Computed values

PtNiSi4 in R-3m was studied in PET-OMat-S (machine-learned potential), where its K_0 equals 136 GPa.

Within r²SCAN, wurtzite GaN is found to have a lowest optical phonon frequency at Γ (imaginary shown as negative) of 137.5 1/cm.